Simulation summary

Compound & Space group & Case & Functional & Remark & Formation energy [eV] \\
\hline
Al6N4PSb & Cm, No. 8 & V_N× center (site 3 of 4), 24-atom simulation cell, with respect to the elemental phases & mBEEF & doubtful: it includes the strain energy of another functional's geometry & 2.70 \\
MgZn2SSe2 & I-4m2, No. 119 & V_S× center, 54-atom simulation cell, with respect to the elemental phases & r2SCAN+D3(BJ)-ATM+SOC & doubtful: it includes the strain energy of another functional's geometry & 4.49 \\
BaMg6Zn4 & P-6m2, No. 187 & Mg_i× center, 33-atom simulation cell, with respect to the elemental phases & HSE06 & doubtful: it includes the strain energy of another functional's geometry & 1.88 \\
ZrPt6Zn5 & C2/m, No. 12 & V_Zn× center (site 2 of 3), 36-atom simulation cell, with respect to the elemental phases & BEEF-vdW & doubtful: it includes the strain energy of another functional's geometry & 0.95 \\